Simulation summary

amorphous In-Ga-Zn-O (In:Ga:Zn = 1:1:4), Zn atom (with a share of the trapped electrons; neighbours O at 1.94, 2.02 and 2.26 Å; nearest metal Ga at 2.62 Å; 1.51 Å from the defect) at an O vacancy (charge 0; the missing O was bonded to 1 In, 1 Ga and 1 Zn; nearest metals Ga at 1.4 Å, Zn at 1.5 Å, In at 2.8 Å, Ga at 3.3 Å and Zn at 3.5 Å) by LAK ΔSCF on r2SCAN geometries (remark: not checked against measurements; a learned potential made the glass) -> Zn 2p binding energy relative to the average for zinc in the defect-free film -0.09 eV
one Sn atom on a substrate-free 1T-HfSe2 single layer with an isolated Se vacancy in the upper atomic plane of Se, where it lands from above, in a periodic sheet of 47 atoms by r2SCAN+rVV10 (remark: the spin state depends on the k-mesh) -> highest occupied level relative to vacuum on the atom side -4.93 eV, LUMO energy relative to the vacuum level on the atom's side -4.83 eV
the gas-phase dissociative ionization e⁻ + SiMe3(StBu) → SiMe2(StBu)⁺ + CH3 + 2 e⁻ by ωB97M-V//ωB97X-D3(BJ) (remark: not checked against measurements) -> thermochemical threshold at 0 K 9.63 eV
bare Si(100), with buckled dimers (p(2×2)), Cl atom (in Cl2Zr; bonded to Zr; one of 2 alike) of reacted ZrCl4 (split into Cl2Zr (on Si) and 2 × Cl (on Si)), coverage 0.85 per nm² by HSE06 ΔSCF on r2SCAN+rVV10 geometries (remark: not checked against measurements; other products may be lower) -> ΔBE(Cl 2p3/2) vs. Cl bonded to Zr in ZrCl4(g) -2.17 eV
bare Ru(0001) surface, reaction [C5H14NSi]* + Hf(MeCp)2Me(OMe) → Me* + [C5H14NSi]Hf(MeCp)2(OMe)* (Hf(MeCp)2Me(OMe) = methoxo(methyl)bis(methylcyclopentadienyl)hafnium) at a full inhibitor layer of (dimethylamino)trimethylsilane (bound by SiMe3(NMe2) → SiC5H14N* + ½ H2; 1.9 per nm²), 1.57 nm² cell, gas at 10 Pa by transition-state theory on r2SCAN+rVV10 (remark: not checked against measurements; from a constrained structure, not a true saddle; the product can fall back, so it assumes a further step that takes 1 s; with estimated vibrations) -> log10(net TOF / s⁻¹) at 150 °C, without competing reactions -25.2, log10(net TOF / s⁻¹) at 250 °C, without competing reactions -21.3, log10(net TOF / s⁻¹) at 350 °C, without competing reactions -19.6
a free-standing (001) film of 8 cation layers cut from polar orthorhombic (Pca21) HfO2, polar axis c, with 2 × (O replaced by 2 F) on each face per 26 Å² cell, faces named by its polarization as cut by r2SCAN+rVV10 (remark: not checked against measurements; the film left that phase as it relaxed, and what it became depends on the search) -> bond length averaged over cation layer 1 counting inward from the face toward which the polarization points 2.076 Å, bond length averaged over cation layer 2 counting inward from the face toward which the polarization points 2.111 Å, bond length averaged over cation layer 3 counting inward from the face toward which the polarization points 2.110 Å, bond length averaged over cation layer 4 counting inward from the face toward which the polarization points 2.109 Å, bond length averaged over cation layer 5 counting inward from the face toward which the polarization points 2.109 Å, bond length averaged over cation layer 6 counting inward from the face toward which the polarization points 2.110 Å
CH3CNCH3 on CsCl-type RuSi(110) terminated by both Ru and Si by optB88-vdW//rev-vdW-DF2 (remark: the same calculation in rev-vdW-DF2 missed its lab check) -> ΔE_form with CH4, NH3 and H2 gases as the energy reference 2.48 eV
[Pt(NH3)(H2O)3]²⁺(aq) ⇌ [Pt(NH3)(OH)(H2O)2]⁺(aq) + H⁺(aq) by ωB97M-V/C-PCM//B3LYP-D4 with no outer waters and a literature proton hydration energy (remark: the same calculation in ωB97M-V/SMD missed its lab check) -> acid ionization constant (pK_a) at 25 °C -5.5